{"formula": "Ti2TaW2C5", "sg": "P63/mmc", "case": "dilute Mo solute", "xc": "r2SCAN", "solution energy of Mo on the Ta site [eV]": -1.28, "E_sol(Mo_Ta) at the solubility limit [eV]": -0.86, "change in supercell volume on replacing one tantalum atom with molybdenum [Å^3]": -2.0}